compound; case; method; remark; XPS chemical shift of Ta 4f7/2 from the substrate component [eV]; Ta 4f7/2 CLS in the initial-state approximation, relative to the substrate peak [eV]; Ta 4f7/2 core-level shift from the substrate line (final-state part only) [eV]
TaN(100) (cubic, clean, distorted); "surface Ta atom (bonded to 5 N, and to I of the adsorbate; 0.5 Å below the adsorbate-free surface's top heavy atom; one of 4 alike) beside intact adsorbed HfI4, surface coverage 0.65 nm⁻²"; r2SCAN ΔSCF on r2SCAN+rVV10 geometries; "its lab check passed, but had no case like this; the thin slab distorts; the surface is metastable, as it has a lower form; the slab is probably too thin, so it may be 0.4 eV off"; -0.22; -0.27; 0.05